Task: estimate the Boltzmann equation in r²SCAN result for O₆Pb₂Pt [Pnnm, orthorhombic] (temperature: 300).
Answer: average frequency-normalised phonon broadening at room temperature at the r2SCAN level 1.6 % and fraction of the phonon thermal conductivity carried by interband tunneling at room temperature (r2SCAN BTE) 4.28 %

Task: estimate the Boltzmann equation in r²SCAN result for FeMn₃S₆ [P1, triclinic] (temperature: 300).
Answer: average frequency-normalised phonon broadening at room temperature at the r2SCAN level 5.0 % and fraction of the phonon thermal conductivity carried by interband tunneling at room temperature (r2SCAN BTE) 18.04 %

Q: What does Boltzmann equation in r²SCAN give for AgCoF₆ [P1̄, triclinic] (temperature: 300)?
A: The average frequency-normalised phonon broadening at room temperature at the r2SCAN level is 3.0 % and the fraction of the phonon thermal conductivity carried by interband tunneling at room temperature (r2SCAN BTE) is 6.32 %.

Task: estimate the Boltzmann equation in r²SCAN result for LiMo₂O₈Tl₃ [P6₃mc, hexagonal].
Answer: average frequency-normalised phonon broadening at room temperature at the r2SCAN level 29.7 %

Q: What does Boltzmann equation in r²SCAN give for Ho₅Pt₂Te₂ [Cmcm, orthorhombic] (temperature: 300)?
A: The average frequency-normalised phonon broadening at room temperature at the r2SCAN level is 5.3 % and the fraction of the phonon thermal conductivity carried by interband tunneling at room temperature (r2SCAN BTE) is 35.00 %.

Task: estimate the Boltzmann equation in r²SCAN result for Ag₂CdSSe₃Si [Cm, monoclinic].
Answer: average frequency-normalised phonon broadening at room temperature at the r2SCAN level 8.2 %

Task: estimate the Boltzmann equation in r²SCAN result for sodalite-type Al₆O₁₂Sr₄Te.
Answer: average frequency-normalised phonon broadening at room temperature at the r2SCAN level 3.9 %

Q: What does Boltzmann equation in r²SCAN give for CrO₆Sc₃ [R3̄, rhombohedral] (temperature: 300)?
A: The average frequency-normalised phonon broadening at room temperature at the r2SCAN level is 0.9 % and the fraction of the phonon thermal conductivity carried by interband tunneling at room temperature (r2SCAN BTE) is 3.71 %.

Task: estimate the Boltzmann equation in r²SCAN result for Ag₂S₃Si [Cmc2₁, orthorhombic] (temperature: 300).
Answer: average frequency-normalised phonon broadening at room temperature at the r2SCAN level 15.5 %

Q: What does Boltzmann equation in r²SCAN+rVV10 give for I₂Sc₂Sn [R3̄m, rhombohedral]?
A: The average frequency-normalised phonon broadening at room temperature at the r2SCAN level is 1.5 %.

Task: estimate the Boltzmann equation in r²SCAN result for BaO₆W₂ [Cmcm, orthorhombic] (temperature: 300).
Answer: average frequency-normalised phonon broadening at room temperature at the r2SCAN level 1.1 % and fraction of the phonon thermal conductivity carried by interband tunneling at room temperature (r2SCAN BTE) 2.73 %

Q: What does Boltzmann equation in r²SCAN give for vacancy-ordered double perovskite cesium tellurium chloride?
A: The average frequency-normalised phonon broadening at room temperature at the r2SCAN level is 11.6 %.

Task: estimate the Boltzmann equation in r²SCAN result for PbCu2FeTe4 [I-42m].
Answer: average frequency-normalised phonon broadening at room temperature at the r2SCAN level 1.7 %

Task: estimate the Boltzmann equation in r²SCAN result for CsTbBeSe3 [Cmcm].
Answer: average frequency-normalised phonon broadening at room temperature at the r2SCAN level 10.2 %

Q: What does Boltzmann equation in r²SCAN give for AgMn₄Se₈Zn [F4̄3m, cubic]?
A: The average frequency-normalised phonon broadening at room temperature at the r2SCAN level is 2.2 %.

Q: What does Boltzmann equation in r²SCAN give for Tm3CrO6 [R-3]?
A: The average frequency-normalised phonon broadening at room temperature at the r2SCAN level is 1.2 %.